DFT results

formula & case & method & remark & Ni 2p3/2 BE shift from the substrate signal [eV] \\
\hline
clean NiSi(010) (Pnma setting, b the shortest axis) & surface Ni atom (bonded to 4 Si, and to Mo of the adsorbate; 0.1 Å below the adsorbate-free surface's top heavy atom) beside reacted MoF6 (split into F4Mo (on Ni and Si) and 2 × F (on Si)), adsorbate coverage of 0.89 per nm² & PBEsol ΔSCF on r2SCAN+rVV10 geometries & its lab check passed, but had no case like this; the thin slab distorts; the surface is metastable, as it has a lower form; other products may be lower & -0.81 \\